Computed values

PET-OMAD-S (machine-learned potential) predicts that LaCu6As2 in P4/mmm has a C44 of 37.71 GPa, a VRH Poisson's ratio of 0.355, a longitudinal sound velocity v_l (polycrystalline) of 4.225 km/s, a polycrystalline transverse sound velocity of 2.001 km/s and a Debye temperature from elastic constants of 270.8 K.
PET-OMat-S (machine-learned potential) gives Sc4RuIr in I422 (at 4 GPa) a C44 of 16.48 GPa, a VRH Poisson's ratio of 0.381, a longitudinal sound velocity v_l (polycrystalline) of 4.724 km/s, a polycrystalline transverse sound velocity of 2.074 km/s and a Debye temperature from elastic constants of 259.5 K.
EAM (force field) predicts that Au5W in P-62m, hexagonal has a C44 of 22.45 GPa, a VRH Poisson's ratio of 0.415, a longitudinal sound velocity v_l (polycrystalline) of 3.281 km/s, a polycrystalline transverse sound velocity of 1.249 km/s and a Debye temperature from elastic constants of 163.0 K.
PET-OMat-S (machine-learned potential) gives SnCsSbBr6 in P312, trigonal a C44 of 3.64 GPa, a VRH Poisson's ratio of 0.356, a longitudinal sound velocity v_l (polycrystalline) of 1.914 km/s, a polycrystalline transverse sound velocity of 0.904 km/s and a Debye temperature from elastic constants of 85.01 K.
DFT-PBEsol gives CdAuLaCa in F-43m, cubic a C44 of 25.41 GPa, a VRH Poisson's ratio of 0.334, a longitudinal sound velocity v_l (polycrystalline) of 3.306 km/s, a polycrystalline transverse sound velocity of 1.651 km/s and a Debye temperature from elastic constants of 186.4 K.
SevenNet-0 (machine-learned potential) predicts that YCaPTe in R3m, rhombohedral has a C44 of 31.59 GPa, a VRH Poisson's ratio of 0.273, a longitudinal sound velocity v_l (polycrystalline) of 4.609 km/s, a polycrystalline transverse sound velocity of 2.575 km/s and a Debye temperature from elastic constants of 282.5 K.
PET-OMat-S (machine-learned potential) gives Pb7Ir2Ca in I4/mmm, tetragonal (constrained to the CaIr2In7 lattice) a C44 of 23.43 GPa, a VRH Poisson's ratio of 0.402, a longitudinal sound velocity v_l (polycrystalline) of 3.280 km/s, a polycrystalline transverse sound velocity of 1.328 km/s and a Debye temperature from elastic constants of 156.2 K.
PET-MAD-S 1.6 (machine-learned potential) gives GaAl2B2P5 in R3m a C44 of 60.48 GPa, a VRH Poisson's ratio of 0.229, an empirical-model Hv of 10.36 GPa, a longitudinal sound velocity v_l (polycrystalline) of 8.103 km/s, a polycrystalline transverse sound velocity of 4.806 km/s and a Debye temperature from elastic constants of 619.0 K.